Simulation summary

4H-SiC:Cd (P63mc, [Cd] = 1.3×10²¹ cm⁻³, 2.78% of C sites) (periodic supercell, dopant charge state q = 0, h site next to 4 Si, undoped r2SCAN cell parameters, site point group 3m, SOC not included) was studied in LAK on r2SCAN geometries (remark: not checked against measurements; another form is close in energy, and other methods may prefer it), where its total spin moment per impurity equals 0.21 μ_B, its spin magnetic moment at the Cd site equals 0.04 μ_B and its magnetic moment on the nearest neighbors of Cd equals 0.05 μ_B. The H_i–Ge_Y complex in C-type yttrium sesquioxide (charge +1, spin 1/2, on the Y site with 6 O at a mean 2.28 Å, about C1 symmetry, nucleus: O with 1 Ge at 1.82 Å and 3 Y at 2.32 to 2.47 Å, 1.82 Å from the atom with the most spin) was studied in DFT-HSE06 (remark: this charge is never the stable one), where its isotropic hyperfine interaction with the oxygen-17 nucleus equals -41.6 MHz, its anisotropic ¹⁷O hyperfine coupling constant b (A∥ = a + 2b) equals -13.9 MHz, its ¹⁷O NQCC equals -4.81 MHz, its quadrupole asymmetry parameter equals 0.32, its spin density integrated over the atom's Voronoi cell equals 0.081 electrons and its l = 0 projected spin population in the atom's PAW sphere equals 0.005 electrons. Within harmonic transition-state theory on RPBE//rev-vdW-DF2, the reaction Ni(acac)2* → Ni(acac)* + acac* on Ni/Si-terminated NiSi(111) precovered with 2.6 Si per nm² (1.54 nm² cell, acac: acetylacetonate) (remark: DFT didn't follow the whole path; may be too fast, as any rise to the separated fragments isn't counted) is found to have a log₁₀ of the surface reaction probability per collision from the gas phase at 300 °C of -12.1. monoclinic P21/c HfO2 with 1.56% anion-site C doping and 1.56% of O sites vacant for charge compensation (Hf32CO62 supercell, zero stress) was studied in DFT (LDA) (remark: not checked against measurements), where its pseudocubic short-axis length equals 5.059 angstrom, its bpc (apc ≤ bpc ≤ cpc) equals 5.140 angstrom and its max(apc, bpc, cpc) equals 5.232 angstrom. Within PBEsol at r2SCAN's lattice, the Ti_Mg–B_Mg complex in magnesium monoxide (MgO) (charge +3, Cs symmetry, local vibrational mode: the 3rd highest of 4, mostly of atoms other than the defect's B) (remark: its lab check passed, but had no case like this) is found to have a harmonic vibrational wavenumber of 845 cm⁻¹. Within binary-encounter-Bethe (BEB) theory on G0W0 levels//ωB97X-D3(BJ), gaseous MgEt2 (name: diethylmagnesium) (remark: this method missed its lab check) is found to have a maximum total electron ionization cross section σ_max of 16.3 Å². Within transition-state theory with Eckart tunneling on ωB97M-V//ωB97X-D3(BJ), the gas-phase abstraction Cu(CH3NC(CH3)NCH3) + O → Cu(CH3NC(CH3)NCH2) + OH (Me-amd: N,N'-dimethylacetamidinate) (remark: not checked against measurements; in ωB97M-V at 300 °C it's limited by collisions, so only an upper bound; overstated, as the saddle lies below the reactants; the pair may be trapped as a complex) is found to have a log10(k∞/k_coll) at 100 °C of 0.0, a log10(k∞/k_coll) at 200 °C of 0.0, a log10(k∞/k_coll) at 300 °C of 0.0 and a log10(k∞/k_coll) at 400 °C of 0.0. An N atom (in H3N2; bonded to 2 H and N, and to In of the surface) of the adsorbed product of the step OH* + N2H4 → NHNH2* + H2O on hydroxylated bixbyite In2O3(111), with 3.4 bridging OH per nm² (coverage 0.56 per nm²) was studied in PBEsol ΔSCF on r2SCAN+rVV10 geometries (remark: not checked against measurements; the product may have lower forms), where its ΔBE(N 1s) vs. N bonded to 2 H and N in N2H4(g) equals -0.81 eV. Within HSE06 on r2SCAN+rVV10 geometries, Be and Zr co-doped wurtzite AlN (4.17% and 4.17% of cation sites, respectively) (stress-free, Al44Be2Zr2N48 SQS supercell, one configuration) (remark: this method missed its lab check) is found to have a calculated bandgap energy (counting any defect levels) of 5.05 eV. Within r2SCAN+rVV10, a vacuum-separated ZrO2 (100) slab containing 6 cation planes and constructed from the non-centrosymmetric orthorhombic structure (space group Pca2_1) (1 Ba_Zr (top cation layer) + 1 V_O per 1×2 cell, cell area 51 Å², clean slab, polar axis ∥ [001]) (remark: not checked against measurements; the doped film is only metastable; the k-mesh can miss a band edge) is found to have an ionization energy (IE) on the side nearer the dopant atoms of 5.84 eV, an ionization potential on the side away from the dopants of 7.58 eV, an EEA at the dopant-side face of 2.04 eV, an electron affinity (E_vac − EC), far face of 3.78 eV and a calculated bandgap energy (counting any surface states) of 3.80 eV. Within DFT-HSE06, the Y_Hf–N_O complex in m-hafnium(IV) oxide (charge -1, spin 1/2, on the O site with 4 Hf at a mean 2.20 Å, about C1 symmetry, nucleus: O with 2 Hf at 2.00 to 2.08 Å and 1 Y at 2.16 Å, 2.67 Å from the atom with the most spin) (remark: this charge is never the stable one) is found to have a ¹⁷O HFC principal value Aii (lowest in magnitude) of -2.80 MHz, an intermediate-magnitude principal value of the ¹⁷O hyperfine tensor of -2.93 MHz, a principal component of A(¹⁷O) with the largest absolute value of -16.0 MHz and an A_iso^core(¹⁷O) of 3.33 MHz. Within DFT-PBEsol, the band of the bend of OH bonded to Hf and Si (mixed with the Si-O stretch of O bonded to Hf and Si; 2 modes per cell) at the reacting site after the step O-HfI3* + NH3 → O-HfI2(NH2)* + HI (earlier: HfI4 binds at O-H and loses I as HI) on α-cristobalite SiO2(101) surface with 4.9 single silanol groups per nm² (in-plane cell area of 1.6 nm²) (remark: not checked against measurements; another conformer than in r2SCAN+rVV10; the product may have lower forms) is found to have an IR intensity per cell with the field normal to the surface of 560 km/mol. V_Ga near the interface of Al2O3 on Ga-terminated GaAs(001) (interface 1, upper (001) surface of GaAs, cation-terminated, adjoining Al2O3: site 0.1 Å within GaAs, bonded to 2 As + 3 O) was studied in TASK (remark: one site in one model; shallow levels aren't counted; includes a wider rearrangement of the stack), where its equilibrium charge state with EF = E_VBM of GaAs equals 0.00 e and its stable charge q at the GaAs conduction-band edge Fermi level position equals -3 e. Within DFT-r2SCAN, a Ga vacancy near the interface of SiO2 on the polar faces of GaN (3.3 Å into the GaN from interface 1, the Ga face, (0001), of GaN against SiO2, at a site bonded to 4 N, Fermi level at the VBM of GaN, against α-Ga) (remark: one site in one model; not converged with the cell's size; not checked against measurements) is found to have a defect formation energy in charge state -2 of 8.90 eV and a defect formation energy in charge state -3 of 10.58 eV. Within harmonic transition-state theory on RPBE//rev-vdW-DF2, CH3CH2OH* → CH3CH2O* + H* on Ir(111) precovered with 2.9 PF3/nm² (in-plane cell area 1.03 nm²) is found to have a log10(k1/s⁻¹), forward step, T = 200 °C of 4.9, a log10(k1/s⁻¹), forward step, T = 300 °C of 6.2, a log10(k1/s⁻¹), forward step, T = 400 °C of 7.2 and a log10 of the backward rate constant in site⁻¹ s⁻¹ at 300 °C and unit coverages of 9.9. Within PBEsol on HSE06 geometries, C on P's site next to P on In's site in zinc-blende InP (space group F-43m) (charge 0, spin 1/2, about Cs symmetry, nucleus: In with 4 P at 2.56 to 2.57 Å, 6.57 Å from the atom with the most spin) (remark: the isotropic part lacks core polarization) is found to have a ¹¹⁵In isotropic hyperfine constant of 107 MHz and an anisotropic ¹¹⁵In hyperfine interaction constant b (A∥ = a + 2b) of 2.84 MHz. An In atom (with a share of the trapped electrons; neighbours O at 2.04, 2.10, 2.29 and 2.36 Å; nearest metal In at 2.66 Å; 2.27 Å from the defect) at an O vacancy (charge 0; the missing O was bonded to 3 In; nearest metals In at 1.5 Å, In at 2.3 Å, In at 2.8 Å, In at 3.8 Å and In at 3.9 Å) in amorphous In-Ga-Zn oxide (In:Ga:Zn = 4:1:1) was studied in DFT-r2SCAN (remark: not checked against measurements; a learned potential made the glass; includes a lasting rearrangement of the glass; with the core hole its sign may differ), where its initial-state In 1s core-level binding energy shift relative to the In average in the defect-free film equals 0.50 eV and its In 1s BE shift (initial state only, same atom, defective minus pristine) equals 0.59 eV. Within HSE06-D3(BJ)//r2SCAN+rVV10 with a ωB97M-V cluster correction, the etch step (*N)2SiF2 + HF(g) → (*N)SiF3 + *NH (HF breaking the Si-N back bond, with a neighbouring group of the surface as the proton's relay; once the site has reacted with 1 HF) on β-phase Si3N4 (10-10) surface functionalized with NH2 at 4.5 groups/nm² and NH at 4.5 groups/nm² (simulation cell of 1.32 nm²) (remark: not checked against measurements) is found to have a reactant adsorption energy (negative if bound) of -0.82 eV and a relative energy of the product (separated reactants = 0) of -1.01 eV. Within r2SCAN+rVV10, the reaction Zr-O + HBr → Zr-Br + H-O of one molecule with one Zr-O bond in ZrO2 (amorphous) (for cleavage of one 1.96 Å bond selected for a low transition-state energy, where the attacked Zr has 6 O neighbors and the departing O has 2 Zr neighbors, with an Zr–O–Zr angle of 146°) (remark: a learned potential made the glass; other bonds change too) is found to have a zero-point energy correction to the pre-reaction complex energy (relative to the free gas and the empty glass) of 0.09 eV, a zero-point correction to ETS, with the free gas and the empty glass as reference of 0.04 eV and a ZPE-corrected minus uncorrected reaction energy (both measured from the free gas and the empty glass) of 0.18 eV. the As_Al defect near the Al2O3/In0.5Ga0.5As(001) interface with cation termination (1.5 Å into the amorphous Al2O3 from interface 1, the upper cation-terminated (001) face of In0.5Ga0.5As against Al2O3, at a site bonded to 4 O, Fermi level at the VBM of In0.5Ga0.5As, against grey As and fcc Al) was studied in DFT-r2SCAN (remark: one site in one model; not checked against measurements), where its defect formation energy in charge state 0 equals 4.13 eV. A freestanding 0.49-nm-diameter nanowire oriented along the [010] direction of orthorhombic Cu3Al (space group No. 59) (repeat unit Al2Cu6 (8 atoms), axes chosen so that a is shorter than b) was studied in RPBE on rescaled r2SCAN geometries (remark: not checked against measurements; run without spin, though it may be magnetic), where its per-atom excess energy E_exc vs. bulk (0 K) equals 0.858 eV atom⁻¹ and its surface excess energy based on nominal area at 0 K equals 1.33 J m⁻². Within harmonic transition-state theory on rev-vdW-DF2, HCO* → CH* + O* on θ-CuAl2(101) (Al/Cu-terminated) (remark: this method missed its lab check on barriers) is found to have a log10 of the backward rate constant in site⁻¹ s⁻¹ at 300 °C and unit coverages of -1.4. Within DFT-r2SCAN, a Ga atom (bonded to 4 O at 1.78 to 1.91 Å) in amorphous oxide of Ga and Zn in the atomic ratio 5:1 (defect-free, melt-quenched sample 4) (remark: such values missed their lab check; a learned potential made the glass) is found to have a nuclear quadrupole coupling constant C_Q of ⁷¹Ga of -22.4 MHz and a η (EFG) of 0.46. Within optB86b-vdW on r2SCAN geometries, a Ti_V center in hexagonal vanadium(III) nitride (VN) (space group No. 187) (remark: not checked against measurements) is found to have a solution energy of Ti relative to bulk Ti and bulk V of -0.27 eV.